formula	case	method	remark	E$_{DW}$ [mJ/m²]
w-AgI with a 180° domain wall on (21-30)	IDB* wall with one kink per 2.5 unit cells, moving by kink propagation, +3% biaxial strain in the basal plane	LDA on r2SCAN+rVV10 geometries	not checked against measurements; the functionals may have ended in unlike forms of the wall	29.1
180° polarization domain wall on the (010) plane of orthorhombic Hf$_{0.500}$Zr$_{0.500}$O$_2$ (space group No. 29, Pca2_1)	tetragonal distortion pattern reversed across the wall, polar layers aligned, Pbca-like at the wall, single random configuration of 168 sites	r2SCAN on r2SCAN+rVV10 geometries	not checked against measurements	-20